DFT results

With r2SCAN+rVV10, we obtain for rhombohedral RhGeTe<sub>3</sub> (space group R-3) (at T = 300 K) an intragrain lattice thermal conductivity along a for a grain size of 100 nm of 6.6 W/mK, a lattice contribution to the thermal conductivity along b within one grain of size 100 nm of 6.6 W/mK and a c-axis lattice thermal conductivity of a single 100 nm grain of 0.60 W/mK.
With r2SCAN+rVV10, we obtain for orthorhombic Ho<sub>2</sub>Se<sub>3</sub> (space group Fddd) a vibrational free energy F<sub>vib</sub> at T = 50 K of 23 meV per atom, a vibrational free energy F<sub>vib</sub> at T = 100 K of 17 meV per atom, a vibrational free energy F<sub>vib</sub> at T = 200 K of -7 meV per atom, a vibrational free energy F<sub>vib</sub> at T = 298 K of -43 meV per atom, a vibrational free energy F<sub>vib</sub> at T = 600 K of -196 meV per atom and a vibrational free energy F<sub>vib</sub> at T = 1000 K of -460 meV per atom.
Calculations on tetragonal LaIn(AsO<sub>4</sub>)<sub>2</sub> (space group I-4) with DFT (r2SCAN) yield a frequency of the strongest IR mode of 754 cm⁻¹, an absolute infrared intensity of the most intense band of 2708 km/mol, a total IR intensity of 8719 km/mol and a highest polar longitudinal optical phonon frequency of 868 cm⁻¹.
With DFT (r2SCAN), we obtain for monoclinic LaAu<sub>2</sub>(SO<sub>4</sub>)<sub>4</sub> (space group C2/m) (remark: without LO-TO splitting) a maximum zone-center phonon frequency (no LO-TO splitting) of 1224 cm⁻¹.
Calculations on TlDySe2 (space group R-3m) with r2SCAN with spin–orbit coupling yield a thermopower of the undoped material at 900 K assuming DOS-proportional scattering of 757 uV/K.
Calculations on electrons in ThNI (space group P4/nmm) with r2SCAN with spin–orbit coupling yield a (S²σ/τ)_max at T = 900 K subject to abs(S) ≥ 100 μV/K of 18 ×10¹⁰ W/(m K² s).
Calculations on rhombohedral InGeTe<sub>3</sub> (space group R-3) with HSE06 with spin–orbit coupling yield an undoped thermopower at 600 K with ∇T along a of 0 uV/K, an undoped thermopower at 900 K with ∇T along a of -89 uV/K, an intrinsic c-axis thermopower at 600 K of -761 uV/K and an intrinsic c-axis thermopower at 900 K of -402 uV/K.
Calculations on conduction-band electrons in monoclinic ordered Bi<sub>2</sub>Se<sub>0.5</sub>S<sub>2.5</sub> (space group C2/m) with r2SCAN with spin–orbit coupling (remark: The undoped crystal's own electrons and holes change the coefficient by 10 μV/K or more up to 10¹⁸ per cm³ at 300 K, up to 10¹⁹ at 600 K and up to 10²⁰ at 900 K, and the second set's often at heavier doping and lower temperature too. Those values hang on the gap, and on giving electrons and holes the same relaxation time. r2SCAN usually makes a gap too narrow. HSE06 gives these bands a gap of 0.44 eV) yield a Seebeck coefficient α for a doping density of 1e+18/cm³ at 300 K of -382 uV/K, a Seebeck coefficient α for a doping density of 1e+19/cm³ at 300 K of -204 uV/K, a Seebeck coefficient α for a doping density of 1e+20/cm³ at 300 K of -74 uV/K and a Seebeck coefficient α for a doping density of 1e+21/cm³ at 300 K of -18 uV/K.
Calculations on trigonal FePd<sub>2</sub>O<sub>6</sub> (space group P-31m) with r2SCAN+rVV10 yield a Fe-projected ⟨ω<sub>ph</sub>⟩ of 259 cm⁻¹, a Pd-projected ⟨ω<sub>ph</sub>⟩ of 258 cm⁻¹ and an O-projected ⟨ω<sub>ph</sub>⟩ of 461 cm⁻¹.
With DFT (r2SCAN), we obtain for monoclinic LiAuF<sub>4</sub> (space group C2/c) a distance to the convex hull of 0.0 meV per atom, a crystal binding energy relative to isolated atoms of 3.34 eV per atom, a ρ<sub>calc</sub> of 6.05 g/cm^3 and a spin-orbit-corrected formation energy per atom of -1.937 eV per atom.
Calculations on rhombohedral SrCr<sub>4</sub>Se<sub>8</sub> (space group R-3m) (at T = 600 K) with r2SCAN+rVV10 yield a percentage ratio of third-order to harmonic forces under classical thermal sampling of 29, a four-phonon share of heat-carrying phonon scattering in per cent of 16 and a coherences' conductivity κ<sub>C</sub> as a percentage of total lattice thermal conductivity of 15.
Calculations on tetragonal Cu<sub>2</sub>InGaS<sub>4</sub> (space group I-42m) with DFT (r2SCAN) yield an α<sub>e</sub> of 0.244, an electron polaron binding energy of 8.5 meV, an effective mass of the electron polaron of 0.14 mₑ, a hole Fröhlich parameter α<sub>h</sub> of 0.558, a hole polaron binding energy of 20 meV and a hole polaron effective mass of 0.77 mₑ.
With DFT (r2SCAN), we obtain for monoclinic Sr<sub>2</sub>ZrSnO<sub>6</sub> (space group P2<sub>1</sub>/c) an ε<sub>inf</sub> of 4.01, a vibrational part of the static dielectric constant of 17.2, an index of refraction (n) of 2.00, a birefringence Δn of 0.010, a sub-gap reflectivity R of 0.112 and an electronic contribution to the polarizability of 16.2 Å³ per formula unit.
With r2SCAN with spin–orbit coupling, we obtain for CuHg2GaTe4 (space group I-42m) (remark: The undoped crystal's own electrons and holes change the coefficient by 10 μV/K or more up to 10¹⁹ per cm³ at 300 K, up to 10¹⁹ at 600 K and up to 10²⁰ at 900 K, and the second set's often at heavier doping and lower temperature too. Those values, of which some even have their sign reversed, hang on the gap, and on giving electrons and holes the same relaxation time. r2SCAN usually makes a gap too narrow) an undoped thermopower at 300 K with ∇T along a of -95 uV/K, an undoped thermopower at 600 K with ∇T along a of -74 uV/K, an undoped thermopower at 900 K with ∇T along a of -70 uV/K, an intrinsic c-axis thermopower at 300 K of -48 uV/K, an intrinsic c-axis thermopower at 600 K of -54 uV/K and an intrinsic c-axis thermopower at 900 K of -48 uV/K.
With DFT (r2SCAN), we obtain for Ru2As3P (space group Pm) a frequency of the strongest IR mode of 262 cm⁻¹, an absolute infrared intensity of the most intense band of 911 km/mol, a total IR intensity of 4083 km/mol and a highest polar longitudinal optical phonon frequency of 427 cm⁻¹.
Calculations on conduction-band electrons in tetragonal KInTe<sub>2</sub> (space group I4/mcm) with r2SCAN with spin–orbit coupling yield a Seebeck coefficient α for a doping density of 1e+18/cm³ at 900 K of -557 uV/K, a Seebeck coefficient α for a doping density of 1e+19/cm³ at 900 K of -366 uV/K, a Seebeck coefficient α for a doping density of 1e+20/cm³ at 900 K of -209 uV/K and a Seebeck coefficient α for a doping density of 1e+21/cm³ at 900 K of -96 uV/K.